{"compound": "tetragonal Hf2MnSi2 (310) surface", "space_group": "P4/mbm, No. 127", "method": "r2SCAN meta-GGA", "work function [eV]": 4.03}
{"compound": "trigonal Ba8Nb7O24", "space_group": "P-3m1, No. 164", "method": "r2SCAN meta-GGA", "atomic volume [Å³/atom]": 14.2}
{"compound": "orthorhombic KNbB2O6", "space_group": "Pmn2_1, No. 31", "method": "HSE06+D3", "magnetic moment per atom [μ_B/atom]": 0.00}
{"compound": "211 MAX phase Ti2AlC (10-10) surface", "system": "slab: large", "method": "RPBE", "DFT-RPBE adsorption energy E_ads of H [eV]": -0.78}
{"compound": "monoclinic ZrV2Se4", "space_group": "Cm, No. 8", "method": "r2SCAN+rVV10", "calculated band gap [eV]": 0.34}
{"compound": "Hf2TiC2", "space_group": "C2/m", "method": "r2SCAN+rVV10", "calculated band gap [eV]": 0.00}
{"compound": "monoclinic Sr23CuSn4O32", "space_group": "P2/m, No. 10", "method": "Slack's formula on r2SCAN's elastic constants", "phonon thermal conductivity at T = 300 K (Slack model) [W/m-K]": 2.5}
{"compound": "triclinic Ag4Hg3Sn2Se9", "space_group": "P1, No. 1", "method": "r2SCAN meta-GGA", "atomic volume [Å³/atom]": 27.9}